DFT results

Formula & Space group & Method & Result \\
\hline
CaNa$_{2}$P$_{4}$O$_{12}$ & P4/nbm, tetragonal & r2SCAN shifted to the HSE06 gap & real part of the refractive index at 589 nm with the electric field perpendicular to c 1.59; refractive index for 589 nm light polarised parallel to the c-axis 1.60 \\
HgNaRb$_{2}$F$_{6}$ & I4/mmm, tetragonal & r2SCAN shifted to the HSE06 gap & real part of the refractive index at 589 nm with the electric field perpendicular to c 1.43; refractive index for 589 nm light polarised parallel to the c-axis 1.12 \\
uranyl metaborate (UB$_{2}$O$_{6}$) & C2/c, monoclinic & r2SCAN+rVV10 shifted to the HSE06 gap & refractive index n$_{a}$ at 589 nm 1.74; refractive index along the b axis at 589 nm 1.78; refractive index at 589 nm normal to the ab plane 1.84 \\
BaSr2TiO5 & Immm & r2SCAN shifted to the HSE06 gap & refractive index n$_{a}$ at 589 nm 2.08; refractive index along the b axis at 589 nm 2.04; refractive index for 589 nm light polarised parallel to the c-axis 2.07 \\
Na$_{3}$NpO$_{4}$(OH)$_{2}$·6H$_{2}$O & C2/c, monoclinic & r2SCAN+rVV10 shifted to the HSE06 gap & refractive index n$_{a}$ at 589 nm 1.58; refractive index along the b axis at 589 nm 1.67; refractive index at 589 nm normal to the ab plane 1.73 \\
SrPtUO6 & P-31c & r2SCAN shifted to the HSE06 gap & real part of the refractive index at 589 nm with the electric field perpendicular to c 2.26; refractive index for 589 nm light polarised parallel to the c-axis 2.02 \\
MgBa$_{3}$Ge$_{2}$O$_{8}$ & P$\bar{3}$, trigonal & r2SCAN shifted to the HSE06 gap & real part of the refractive index at 589 nm with the electric field perpendicular to c 1.84; refractive index for 589 nm light polarised parallel to the c-axis 1.87 \\
C$_{34}$H$_{44}$ & P$\bar{1}$, triclinic & r2SCAN+rVV10 shifted to the HSE06 gap & refractive index n at 31° from [010] (λ = 589 nm) 1.60; refractive index at 589 nm at 15° to the c axis 2.26; refractive index at 589 nm in a direction 46° from the a axis 2.90 \\